According to LDA+SOC, PdAuIn2 (P-3m1, No. 164) (under biaxial strain of +1.5% in the (0001) plane) has a density of states N(E) averaged over approximately E_F ± 0.2 eV of 0.415 states/eV per atom and a ⟨v_F⟩ of 9.072 10⁵ m/s. According to HISS, ScPdP (P-62m, No. 189) has a density of states N(E) averaged over approximately E_F ± 0.2 eV of 0.105 states/eV per atom. According to HSE06 hybrid DFT, ZrSi2-type hafnium digermanide (+2% [001] uniaxial strain) has a density of states N(E) averaged over approximately E_F ± 0.2 eV of 0.262 states/eV per atom, a strain energy of 3.804 meV per atom and a σ (uniaxial, tension positive) of 3.309 GPa. At the MVS level, MgCoNi2C (P4/mmm, No. 123) shows a density of states N(E) averaged over approximately E_F ± 0.2 eV of 0.701 states/eV per atom. According to HSE06 hybrid DFT, Cu3Ag (I4/mmm, No. 139) (in the Cu3In lattice) has a density of states N(E) averaged over approximately E_F ± 0.2 eV of 0.243 states/eV per atom and a ⟨v_F⟩ of 13.58 10⁵ m/s. According to HISS, D019 WIr3 (P6_3/mmc, No. 194) (remark: doubtful) has a density of states N(E) averaged over approximately E_F ± 0.2 eV of 0.340 states/eV per atom. According to DFT-LDA, epsilon-iron (under biaxial strain of +0.75% in the (11-20) plane) has a density of states N(E) averaged over approximately E_F ± 0.2 eV of 1.154 states/eV per atom, a ⟨v_F⟩ of 3.901 10⁵ m/s, a strain energy of 2.437 meV per atom and a ⟨σ_∥⟩ (tension positive) of 5.438 GPa. At the r2SCAN meta-GGA level, SrZnPd2Ga (I-4m2, No. 119) shows a density of states N(E) averaged over approximately E_F ± 0.2 eV of 0.394 states/eV per atom, a ħω_p (directional average) of 5.522 eV, a ħω_p,ab of 6.086 eV, a ρ_0λ averaged over transport directions of 13.21 10⁻¹⁶ Ω m² and an in-plane ρλ product of 11.22 10⁻¹⁶ Ω m².